Computed values

With optB86b-vdW on r2SCAN geometries, we obtain for Os on Rh's site in Rh (space group Fm-3m) (remark: not checked against measurements) a solution energy (against bulk Os) of 0.04 eV.

With r2SCAN-D4/SMD//B3LYP-D4, we obtain for neutral Si–O bond hydrolysis in SiF₃–OSiH₃ (SiO₂ cluster model) in water (extra explicit H2O: 2, medium: pure water, mechanism: associative) (remark: this method missed its lab check) a Gibbs energy barrier at 25 °C (largest rise from the reactants or any minimum reached first) of 27.4 kJ/mol and a log10 of the Eyring rate per bond in s⁻¹ (25 °C, in pure water) of 8.0.

Calculations on the surface reaction CH₃C* → CH₂C* + H* on aluminum-terminated D023-ZrAl₃(110) with RPBE//rev-vdW-DF2 (remark: not checked against measurements) yield a reaction energy (each species adsorbed separately) of 0.16 eV.

With r2SCAN ΔSCF on r2SCAN+rVV10 geometries, we obtain for a surface Ga atom (bonded to 3 As, and to S of the adsorbate; 0.6 Å below the adsorbate-free surface's top heavy atom) beside intact adsorbed H2S on bare (110) face of In₀.₅Ga₀.₅As (surface coverage 0.69 nm⁻²) (remark: its lab check passed, but had no case like this; the alloy is an ordered stand-in) a core-level Ga 2p3/2 binding-energy shift (relative to the substrate's own line) of 0.08 eV, an initial-state part of the Ga 2p3/2 shift (relative to the substrate's own line) of -0.13 eV and a final-state (screening) part of the Ga 2p3/2 shift (relative to the substrate's own line) of 0.21 eV.

Calculations on the solution-phase reaction HF + SiH₂(OH)(GeH₃) → SiH₂F(GeH₃) + H₂O (solvent: water) (1 M in pure H2O, no dissociation, no explicit solvent waters) with PBE0-D3(BJ)/SMD//B3LYP-D4 (remark: checked against only a few measurements; the continuum hydrates HF too weakly) yield a Gibbs energy of reaction at 25 °C of -29.4 kJ/mol.

Calculations on Si in place of Hf at the 180° domain wall on (010) in polar orthorhombic (Pca21) Hf0.5Zr0.5O2 (with the tetragonal pattern kept and the polar layers in register, cations ordered in planes that alternate along c, at -1% biaxial strain across the polar axis, charge 0, defect at (0, 0, 0) of the non-polar parent's cell, one defect per 53 Å² of wall) with r2SCAN on r2SCAN+rVV10 geometries (remark: not checked against measurements; the wall slides freely from some places; the wall is held partway through a step, so it depends on the defects' spacing) yield a binding energy to the wall (positive if they attract) of 0.925 eV.

With r²SCAN, we obtain for an O atom (bonded to 1 In and 2 Ga; 2.74 Å from the defect) at an O vacancy holding one H (charge +1; as H on metal; the missing O was bonded to 3 Ga and 1 Zn; nearest metals Ga at 1.8 Å, Ga at 2.0 Å, Ga at 2.4 Å, Zn at 2.6 Å and Ga at 3.6 Å) in amorphous oxide with a metal composition of In:Ga:Zn = 1:4:1 (remark: such values missed their lab check; a learned potential made the glass) a quadrupole coupling C_Q of ¹⁷O of 3.68 MHz and a field-gradient asymmetry η of 0.82.

Calculations on N-vacancy defect near the interface between Si₂N₂O and Si(001) (1.4 Å deep in amorphous Si₂N₂O measured from interface 1, site bonded to 3 Si atoms, Fermi level at the VBM of Si, N₂ molecules as reservoir) with HSE (remark: one site in one model; not checked against measurements) yield a formation energy (charge +1) of 1.71 eV and a formation energy (charge 0) of 3.48 eV.

Calculations on the Ga_As–N_As complex in GaAs (gallium arsenide) (charge +1, spin 1/2, about C1 symmetry, nucleus: Ga with 3 Ga at 2.46 to 2.56 Å, part of the defect and with the most spin) with PBEsol on HSE06 geometries (remark: the isotropic part lacks core polarization) yield an isotropic ⁶⁹Ga hyperfine coupling a of -25.2 MHz and an axial ⁶⁹Ga hyperfine coupling b (A∥ = a + 2b) of 63.4 MHz.

Calculations on an In atom (neighbours O at 2.12, 2.17, 2.20, 2.21 and 2.27 Å; H at 1.87 Å; nearest metal Zn at 2.92 Å; 1.87 Å from the defect) at interstitial H (charge -1; as H on metal; nearest metals In at 1.9 Å, In at 2.1 Å, Zn at 2.7 Å, Zn at 2.9 Å and In at 3.1 Å) in amorphous In-Ga-Zn oxide (In:Ga:Zn = 5:1:6) with LAK ΔSCF on r2SCAN geometries (remark: not checked against measurements; a learned potential made the glass; usually not the lowest form at this charge; without the cell's charged background, about 0.2 eV higher per unit of positive charge) yield a core-level In 3d binding-energy shift (relative to its element's mean in the defect-free film) of -0.18 eV.

Calculations on an N atom (in C2H7NSi; bonded to 2 C and Si; accepting an H bond from O) of the adsorbed product of the step O-H* + O-SiH(NMe2)2* → (O)2SiH(NMe2)* + HNMe2 (earlier: SiH(NMe2)3 binds at O-H and loses NMe2 as HNMe2) on hydroxylated α-Al₂O₃(0001) surface with 15.3 bridging OH groups per nm² (surface coverage 0.73 nm⁻²) with r2SCAN ΔSCF on r2SCAN+rVV10 geometries (remark: not checked against measurements; the product may have lower forms) yield a core-level N 1s binding-energy shift (relative to N bonded to 2 C and Si in gaseous SiH(NMe2)3) of -1.29 eV, an initial-state part of the N 1s shift (relative to N bonded to 2 C and Si in gaseous SiH(NMe2)3) of -0.49 eV and a final-state (screening) part of the N 1s shift (relative to N bonded to 2 C and Si in gaseous SiH(NMe2)3) of -0.80 eV.

With r2SCAN+rVV10, we obtain for the band of the Hf-O stretch of OH bonded to Hf (mixed with the motion of the slab's own bonds; the higher in wavenumber of 2 such; one mode per cell) at the reacting site before the step O-Hf(C5H5)(OH)2* + H2O → O-Hf(OH)3* + CpH (earlier: HfCp(NMe2)3 binds at O-H and loses NMe2 as HNMe2, then H2O replaces the grafted group's NMe2 with OH, releasing HNMe2 (twice)) on α-cristobalite SiO2(101) with 4.9 single silanols per nm² (1.6 nm² cell) (remark: such values missed their lab check in r2SCAN+rVV10; less sure, as it couples to atoms that were held) a harmonic wavenumber of 676 cm-1.

Calculations on the transition state of the gas-phase ligand exchange ReF6 + TiCl4 → ReClF5 + TiCl3F (doublet path, step 2 of 2) with ωB97X-D3(BJ) yield a magnitude of the imaginary frequency of 48 cm-1, a total Hirshfeld charge on the first reactant's atoms of -0.10 e and a net spin population on the first reactant's atoms of 0.98.

Calculations on a W atom (bonded to 5 Cl, and to 2 Si and 2 Ti of the surface) of intact adsorbed WCl5 on clean C54 TiSi₂(001) surface (surface coverage 0.64 nm⁻²) with r2SCAN on r2SCAN+rVV10 geometries (remark: the thin slab distorts; the surface is metastable, as it has a lower form; at best metastable, as a reacted form is lower) yield a Bader charge of W (ground state) of 1.22 e, a Bader charge of W (with the core hole, counting its charge) of 0.72 e, a local spin moment of W (ground state) of 0.76 μB, a local spin moment of W (with the core hole) of -0.03 μB and an adsorbate's gain of Bader electrons with the core hole (which overstates the charge transfer) of 1.31.

With r2SCAN+rVV10, we obtain for a free-standing (110) film of 6 cation layers cut from tetragonal (P42/nmc) Hf0.5Zr0.5O2 (indexed on a 3.6 × 3.6 × 5.2 Å cell, Hf and Zr in alternate planes, with 2 × (O added as a peroxide) on each face per 26 Å² cell) (remark: not checked against measurements; it may have no barrier to the lower form; only metastable) a surface energy (mean of both faces, relative to the crystal and free O2 at 0 K) of 1.98 J/m², an energy relative to the bulk monoclinic (P21/c) phase and free O2 at 0 K of 635.1 meV per cation and an energy above the lowest structure found for this film of 32 meV per cation.

Calculations on an H on metal at an O vacancy holding one H (charge -1; with two electrons trapped on metals) in a-InGaZnO₄ (low density, 5.24 g/cc) with LAK on r2SCAN geometries (remark: such values missed their lab check, which had only other elements; a learned potential made the glass; some sites may ionize in a larger cell; some sites include a lasting rearrangement of the glass; most sites are probably less stable than at charge +1) yield a size of the quadrupole coupling C_Q of ²H (mean over 30 sites) of 0.069 MHz, a size of the quadrupole coupling C_Q of ²H (lowest of 30 sites) of 0.042 MHz, a size of the quadrupole coupling C_Q of ²H (highest of 30 sites) of 0.098 MHz, a scatter (1σ) of the size of the quadrupole coupling C_Q of ²H (over 30 sites) of 0.015 MHz and a size of the quadrupole coupling C_Q of ²H (mean over the 10 sites where it's bonded to 1 Ga and 1 Zn) of 0.073 MHz.

With r2SCAN+rVV10, we obtain for the etch step CF4(g) → CF (on 3 Nb) + 3 F (each on 3 Nb) (CF4 breaking its C-F bond) on pristine Nb(110) surface (1.23 nm² slab cell) a zero-point correction to the activation barrier (from the adsorbed state) of -0.07 eV, a zero-point correction to the transition-state energy (relative to the separated reactants) of -0.06 eV, a zero-point correction to the adsorption energy before reaction of 0.01 eV and a zero-point correction to the reaction energy (from the separated reactants to the product) of -0.16 eV.

Calculations on Ge replacing Os at the I_2 fault, (0001) plane, in Os (osmium) (space group P6₃/mmc, No. 194) with r²SCAN (remark: this method missed its lab check; the reference site may not be converged) yield a change in the fault energy per 1% of sites (estimated for a dilute random solution) of -38.3 mJ/m².

Calculations on the etch step *GeF + HF(g) → *GeF-F + H (on 1 O) (HF splitting its H-F bond) on fluorinated rutile-phase GeO₂(110) carrying 5.6 on-top F and 5.6 bridging F per nm² (A_cell = 1.07 nm²) with r2SCAN+rVV10 (remark: other bonds change too; sensitive to the slab's thickness; charges from the smooth valence density) yield a Bader charge of the reacting O atom at the transition state of -1.25 e, a Bader charge of the reacting Ge atom at the transition state of 2.55 e, a Bader charge of the reacting F atom at the transition state of -0.71 e and a Bader charge of the reacting H atom at the transition state of 0.72 e.

Calculations on the gas-phase dissociative ionization e⁻ + TiCl3(hfac) → TiCl2(hfac) + Cl⁺ + 2 e⁻ (hfac: hexafluoroacetylacetonato) with PBE0-D3(BJ)//ωB97X-D3(BJ) (remark: not checked against measurements) yield a thermochemical threshold energy at 0 K of 15.88 eV.

Calculations on gaseous WO2I2 (name: diiododioxotungsten) with binary-encounter-Bethe (BEB) theory on G0W0 levels//ωB97X-D3(BJ) (remark: not checked against measurements) yield a total electron-impact ionization cross section at 100 eV of 16.5 Å², a total electron-impact ionization cross section at 200 eV of 12.9 Å², a total electron-impact ionization cross section at 500 eV of 7.49 Å² and a total electron-impact ionization cross section at 1000 eV of 4.53 Å².

Calculations on the N_O–Zn_Sn complex in rutile tin dioxide (space group P4₂/mnm, No. 136) (charge 0, spin 1/2, about C1 symmetry, nucleus: O with 1 N at 1.34 Å, 1 Zn at 2.15 Å and 1 Sn at 2.27 Å, part of the defect, 1.34 Å from the atom with the most spin) with HSE yield an isotropic ¹⁷O hyperfine coupling a of -30.0 MHz, an axial ¹⁷O hyperfine coupling b (A∥ = a + 2b) of -43.9 MHz, a net spin on the atom (in its Voronoi cell) of 0.243 electrons, a net s spin on the atom (in its PAW sphere) of 0.005 electrons and a net p spin on the atom (in its PAW sphere) of 0.196 electrons.

With rev-vdW-DF2, we obtain for the AbbA BccB-stacked GaSe-type In₂SeTe bilayer, upper layer Te-In-In-Se and lower layer Se-In-In-Te from the bottom (bottom-up stacking notation, uppercase anions) (remark: not checked against measurements) a valence band maximum relative to the vacuum above of -5.699 eV and a conduction band minimum relative to the vacuum above of -4.953 eV.

Calculations on Zr in place of one Si atom 1.9 Å below the Si-terminated PtSi(011) surface (axes b < a < c) with rev-vdW-DF2 (remark: this method missed its lab check on pure metals) yield a substitution energy (Zr taken from solid Zr, Si returned to solid Si) of 0.33 eV and a segregation energy (from the like site 5.1 Å deep, negative if this site is favored) of 0.03 eV.

With rev-vdW-DF2, we obtain for the dissociation step H₂(a) → 2 H(a) over Mo(110) with an adlayer of 12.5 NH per nm² (slab cell with a surface area of 1.12 nm²) (remark: this method missed its lab check on clean surfaces' barriers) an activation barrier from the adsorbed reactant of 0.04 eV, a reverse activation barrier from the separately adsorbed products of 0.74 eV and an energy of the transition state relative to the gas-phase reactant of -0.06 eV.

Calculations on an O atom (bonded to 1 In and 2 Ga; 3.30 Å from the defect) at an O vacancy (charge 0; the missing O was bonded to 3 In and 1 Zn; nearest metals In at 1.9 Å, Zn at 1.9 Å, In at 2.1 Å, In at 3.2 Å and Zn at 3.5 Å) in amorphous oxide with a metal composition of In:Ga:Zn = 3:2:1 with r²SCAN (remark: such values missed their lab check; a learned potential made the glass; it may ionize in a larger cell) yield a quadrupole coupling C_Q of ¹⁷O of 6.30 MHz and a field-gradient asymmetry η of 0.09.

With r2SCAN + T-matrix and Boltzmann transport, we obtain for interstitial P in beta-Ga2O3 (space group C2/m) (charge +5, no free-carrier scattering, 1e20 defects/cm³, averaged over directions) (remark: this method missed its lab check on dopants that give free carriers; the defect's scattering is probably a little low; probably a little high, from the phonon mesh; rough, as a distortion around the defect is nearly unstable) a reduction of the lattice thermal conductivity at 300 K of 55 % and an added thermal resistivity at 300 K of 65 m K/kW.

With HSE, we obtain for N on C's site with added H near the interface of nitrided SiO2 on the polar faces of 4H-SiC (6.4 Å into the 4H-SiC from interface 1, the Si face, (0001), of 4H-SiC against nitrided SiO2) (remark: one site in one model; not checked against measurements) a binding energy (positive if bound) relative to interstitial H 4.9 Å into the 4H-SiC (Fermi level at mid-gap of 4H-SiC) of 0.39 eV and a binding energy (positive if bound) relative to interstitial H 4.9 Å into the 4H-SiC (Fermi level at the CBM of 4H-SiC) of 0.82 eV.

Calculations on Sn-doped t-Hf₀.₅Zr₀.₅O₂ (P42/nmc, 6.25% Sn on cation sites) (epitaxially strained to the (001) plane of the polar phase at 0% biaxial strain, in its own lowest-energy orientation, single Hf₁₅Zr₁₅Sn₂O₆₄ SQS) with HSE06 on r2SCAN+rVV10 geometries (remark: the same calculation in r2SCAN+rVV10 missed its lab check) yield an energy relative to the polar Pca21 film of 49.9 meV per formula unit.

With r2SCAN+rVV10, we obtain for a short-circuited Ru(0001)/Hf₀.₅Zr₀.₅O₂(111)/Ru(0001) capacitor with a polar Pca2_1 film (6 cation planes thick, ordered alloy, hcp Ru strained to fit the film, abrupt single-domain model, polarization counted from cubic fluorite, with Zr in place of all the outermost cations at its top interface) (remark: not checked against measurements; such voltages were far off in lab checks, mostly with the wrong sign) a built-in voltage (top electron barrier minus bottom, at zero displacement field) of 0.03 V.

Calculations on Si₂H₆(ads) → SiH₃SiH₂(ads) + H(ads) on Ru(0001) at a F precoverage of 11.8 nm⁻² (slab cell with a surface area of 1.02 nm²) with rev-vdW-DF2 (remark: this method missed its lab check on clean surfaces' barriers; the barrier may be too high, as the path starts above the reactants' lowest state; any barrier to entering the layer is left out; an earlier saddle may be higher) yield an energy of the transition state relative to the gas-phase reactant of -0.75 eV.

With r2SCAN+rVV10, we obtain for the etch step (*Ge)2(*GeH)GeBr + HCl(g) → (*Ge)2GeBrCl + *GeH2 (HCl breaking the Ge-Ge dimer bond) on hydrogen-passivated Ge(100)-2×1 surface with one hydrogen atom on each dimer atom (A_cell = 1.28 nm²) (remark: not checked against measurements) an adsorption energy before reaction (negative if bound) of -0.26 eV, a reaction energy (from the separated reactants to the product) of 0.07 eV and a reaction energy (from the separated reactants to the product, at the best site found) of -0.37 eV.